Calculated properties

MgGeN2 (P3m1), +1.5% (0001) biaxial strain by DFT (PBEsol) => ε_⊥ (normal to the (0001) plane) -0.736 %